Calculated properties

Task: estimate the HSE06 result for SnSi$_4$C$_5$ (P3m1, trigonal).
Answer: theoretical widest gap near the Fermi level 1.807 eV and theoretical gap between filled and empty levels 1.807 eV